Computed values

Nb2GaN (No. 194) | DFT-r2SCAN | L* value 80 | color coordinate a* 0.00 | b* coordinate in CIELAB colour space 0.00 | C*ab 1
ScGe (Cmcm) | DFT-r2SCAN | L* value 71 | color coordinate a* -3 | b* coordinate in CIELAB colour space 0.00 | C*ab 3
TiRhIr6 (No. 225) | DFT-r2SCAN | L* value 88 | color coordinate a* -3 | b* coordinate in CIELAB colour space 4 | C*ab 5
Y3PtIn3Ge2 (P-62m) | DFT-r2SCAN | L* value 77 | color coordinate a* 0.00 | b* coordinate in CIELAB colour space -3 | C*ab 3
La6SbAs3Se2 (No. 12) | r²SCAN+rVV10 | L* value 62 | color coordinate a* -2 | b* coordinate in CIELAB colour space 0.00 | C*ab 2
ZrAuZnGa (No. 47) | DFT-r2SCAN | L* value 73 | color coordinate a* 2 | b* coordinate in CIELAB colour space -1 | C*ab 2
Mg3NiGa3Ge2 (No. 189) | DFT-r2SCAN | L* value 84 | color coordinate a* 0.00 | b* coordinate in CIELAB colour space 3 | C*ab 3
FeNi2Pt (No. 119) | DFT-r2SCAN | L* value 85 | color coordinate a* 0.00 | b* coordinate in CIELAB colour space 0.00 | C*ab 1
Mg4Au2Ga5 (No. 10) | DFT-r2SCAN | L* value 91 | color coordinate a* 1 | b* coordinate in CIELAB colour space 2 | C*ab 2
Y2As (No. 63) | r²SCAN+rVV10 | L* value 68 | color coordinate a* 3 | b* coordinate in CIELAB colour space 11 | C*ab 11
YMgAg (P-62m) | DFT-r2SCAN | L* value 85 | color coordinate a* 1 | b* coordinate in CIELAB colour space 7 | C*ab 7
Ti4GeC3 MAX phase | DFT-r2SCAN | L* value 77 | color coordinate a* 2 | b* coordinate in CIELAB colour space 5 | C*ab 5
Mg4Ni3Rh (No. 166) | DFT-r2SCAN | L* value 81 | color coordinate a* 3 | b* coordinate in CIELAB colour space 13 | C*ab 13
Mg8RuIn2 (Immm) | DFT-r2SCAN | L* value 84 | color coordinate a* -1 | b* coordinate in CIELAB colour space -3 | C*ab 3
BaSnAs (P4/nmm) | r²SCAN+rVV10 | L* value 65 | color coordinate a* 9 | b* coordinate in CIELAB colour space 9 | C*ab 13
Cs2RbAg2Br7 (No. 139) | r²SCAN+rVV10 | L* value 29 | color coordinate a* 21 | b* coordinate in CIELAB colour space 23 | C*ab 31